## trigonal UBi2O6 (P-3m1), +1.5% (0001) biaxial strain
PBEsol results
low-frequency dielectric constant: 43.0

## Rb2KCu3As2 (R-3m)
PBEsol results
low-frequency dielectric constant: 13.4

## YAgO2 (P63/mmc)
PBEsol results
low-frequency dielectric constant: 10.6

## rhombohedral Cu2AlGaO4 (R-3m)
GAM results
low-frequency dielectric constant: 10.1

## rhombohedral Rb2K2ZnP2 (R-3m)
PBEsol results
remark: doubtful
low-frequency dielectric constant: 8.8

## rhombohedral Mg3Al2Se6 (R3)
PBEsol results
low-frequency dielectric constant: 8.0

## Hf3ZrO8 (I-42m), +1% biaxial strain in the (001) plane
PBEsol results
low-frequency dielectric constant: 137.2

## rhombohedral PbSrSTe (R3m)
PBEsol results
low-frequency dielectric constant: 26.0

## hexagonal YTa7O19 (P-6c2)
r²SCAN results
low-frequency dielectric constant: 38.4

## monoclinic MgZnMo2O8 (P2)
PBEsol results
low-frequency dielectric constant: 18.0

## orthorhombic CaB2O4 (Cccm)
PBEsol results
low-frequency dielectric constant: 7.9

## LiAg2PS4 (I-42m)
PBEsol results
low-frequency dielectric constant: 9.1

## rhombohedral SrNiH6 (R-3m)
PBEsol results
low-frequency dielectric constant: 14.4

## rhombohedral RbK4CuAs2 (R-3m)
PBEsol results
remark: doubtful
low-frequency dielectric constant: 15.2

## orthorhombic GaAl5As6 (Pmm2), P = 2 GPa
PBEsol results
remark: doubtful
low-frequency dielectric constant: 11.9

## rhombohedral MgLa2SiO6 (R-3)
PBEsol results
low-frequency dielectric constant: 24.7

## cubic HfSiO4 (F-43m)
PBEsol results
low-frequency dielectric constant: 3.9
observed: HfSiO4 (amorphous): static permittivity = 15

## tetragonal Mg2SnSiN4 (I-4), -3% (001) biaxial strain
PBEsol results
low-frequency dielectric constant: 9.2

## CdSiO3 (P21/c), +2% uniaxial strain along [010]
PBEsol results
low-frequency dielectric constant: 9.3

## trigonal ordered Mg0.25Zn0.75S (P3m1)
PBEsol results
low-frequency dielectric constant: 8.4

## tetragonal CsKOsO4 (I-4)
PBEsol results
low-frequency dielectric constant: 5.1

## triclinic NaC9H7O7 (P-1)
r²SCAN results
low-frequency dielectric constant: 4.3

## orthorhombic TiSiO4 (Cmmm)
PBEsol results
remark: doubtful
low-frequency dielectric constant: 103.2
observed: Ti0.5Si0.5O2 (alloy): static permittivity = 23 (sol-gel film calcined at 600 C, 0.5 kHz to 13 MHz, approximate)

## tetragonal Ti2Au2AlIn (P-4m2)
PBEsol results
remark: doubtful
low-frequency dielectric constant: 30.7